We ran r²SCAN+rVV10 on layer-doped Pca21 HfO2 (Y cation fraction 12.5%, adjacent cation planes parallel to the ab plane filled in succession, charge compensated by vacancies on 3.12% of the O sublattice) (unstrained Hf28Y4O62 supercell) (remark: not checked against measurements; a more distorted form of the stress-free polar phase is lower) and found that its mean high-frequency relative permittivity is 4.60.